Computed values

formula & space group & case & functional & formation energy [eV] \\
\hline
InY2N3 & I4/mmm & neutral N vacancy (V_{N}) (next to 1 In and 5 Y), 30-atom simulation cell, with respect to the elemental phases & PET-OMat-S (machine-learned potential) & 2.37 \\